PBEsol gives Rb3O4F in I4/mmm a minimum optical phonon frequency ω_min at the Γ point (imaginary modes negative) of 32.95 cm-1.
PBEsol predicts that LaAg3Sb2 in P-3m1 has a minimum optical phonon frequency ω_min at the Γ point (imaginary modes negative) of 62.25 cm-1.
SevenNet-0+D3(BJ) (machine-learned potential) gives Li2HfBr6 in P-31m a minimum optical phonon frequency ω_min at the Γ point (imaginary modes negative) of 57.85 cm-1.
PBEsol gives HfTaGe in P4/nmm a minimum optical phonon frequency ω_min at the Γ point (imaginary modes negative) of 90.94 cm-1.
PET-OMAD-S+D3(BJ) (machine-learned potential) gives Mg3HfTi2N6 in C2/m a minimum optical phonon frequency ω_min at the Γ point (imaginary modes negative) of 115.7 cm-1.
PET-OMat-S (machine-learned potential) gives NiAu4Zn3 in P4/mmm a minimum optical phonon frequency ω_min at the Γ point (imaginary modes negative) of 40.28 cm-1.
MACE-MPA-0 (machine-learned potential) predicts that TiRuFeAl in F-43m has a minimum optical phonon frequency ω_min at the Γ point (imaginary modes negative) of 213.3 cm-1.
PBEsol gives Mg2Rh2Si in P4/mbm a minimum optical phonon frequency ω_min at the Γ point (imaginary modes negative) of 109.6 cm-1.
PET-OMat-S (machine-learned potential) predicts that RhCo4Ga5 in P4/mmm has a minimum optical phonon frequency ω_min at the Γ point (imaginary modes negative) of 66.03 cm-1.
PBEsol gives V2AlN in R-3m a minimum optical phonon frequency ω_min at the Γ point (imaginary modes negative) of 164.6 cm-1.
PET-OMAD-S (machine-learned potential) gives CaMg5As4 in P-3m1 a minimum optical phonon frequency ω_min at the Γ point (imaginary modes negative) of 63.13 cm-1.
PBEsol gives Ru2BiO6 in P-31m a minimum optical phonon frequency ω_min at the Γ point (imaginary modes negative) of -32.44 cm-1.
PET-OMAD-S (machine-learned potential) gives Y3RuIn3Ge2 in P-62m a minimum optical phonon frequency ω_min at the Γ point (imaginary modes negative) of 95.01 cm-1.
LDA gives Ge2Bi2Se5 in P-3m1 a minimum optical phonon frequency ω_min at the Γ point (imaginary modes negative) of 33.16 cm-1.
PBEsol predicts that YIrBi in P-62m has a minimum optical phonon frequency ω_min at the Γ point (imaginary modes negative) of 67.85 cm-1.
PET-MAD-S 1.6 (machine-learned potential) predicts that SrLaAu3 in Cmcm has a minimum optical phonon frequency ω_min at the Γ point (imaginary modes negative) of 27.93 cm-1.
PBEsol gives Sc2IrCoGa4 in Amm2 a minimum optical phonon frequency ω_min at the Γ point (imaginary modes negative) of 84.25 cm-1.
PBEsol predicts that TiTaWAl in P4mm has a minimum optical phonon frequency ω_min at the Γ point (imaginary modes negative) of 131.7 cm-1.
PBEsol gives BaCaCdAs2 in Cmc21 a minimum optical phonon frequency ω_min at the Γ point (imaginary modes negative) of 60.51 cm-1.
PBEsol predicts that Pd8Au2Te in C2/m has a minimum optical phonon frequency ω_min at the Γ point (imaginary modes negative) of 71.79 cm-1.
PBEsol predicts that AuCu2SiS4 in I-42m has a minimum optical phonon frequency ω_min at the Γ point (imaginary modes negative) of 45.15 cm-1.
SevenNet-0+D3(BJ) (machine-learned potential) predicts that La4N2O3 in C2/m has a minimum optical phonon frequency ω_min at the Γ point (imaginary modes negative) of 65.27 cm-1.
PET-OMAD-S (machine-learned potential) predicts that Sr2AuN in R-3m has a minimum optical phonon frequency ω_min at the Γ point (imaginary modes negative) of 62.67 cm-1.
PBEsol gives Al2AsSb in Pmc2_1 a minimum optical phonon frequency ω_min at the Γ point (imaginary modes negative) of 48.72 cm-1.
SevenNet-l3i5 (machine-learned potential) predicts that MgCoGa2 in P2_1/c has a minimum optical phonon frequency ω_min at the Γ point (imaginary modes negative) of 57.95 cm-1.
PET-MAD-S 1.6 (machine-learned potential) predicts that Rb3LuF6 in C2/m has a minimum optical phonon frequency ω_min at the Γ point (imaginary modes negative) of 31.25 cm-1.
SevenNet-0 (machine-learned potential) gives YTaO4 in I4_1md a minimum optical phonon frequency ω_min at the Γ point (imaginary modes negative) of 68.09 cm-1.
PBEsol gives Ti4SiBi2 in I4/mcm a minimum optical phonon frequency ω_min at the Γ point (imaginary modes negative) of 69.50 cm-1.
PBEsol predicts that WTi2VC4 in R3m has a minimum optical phonon frequency ω_min at the Γ point (imaginary modes negative) of 106.2 cm-1.
Stillinger-Weber (force field) gives Zn6S5Te in C2 a minimum optical phonon frequency ω_min at the Γ point (imaginary modes negative) of 94.54 cm-1.
PET-OMAD-S (machine-learned potential) gives Sr2Ca2Mg in I4/mmm a minimum optical phonon frequency ω_min at the Γ point (imaginary modes negative) of 63.75 cm-1.
MACE-MPA-0 (machine-learned potential) gives Co2PtNi2Al5 in P4/mmm a minimum optical phonon frequency ω_min at the Γ point (imaginary modes negative) of 64.70 cm-1.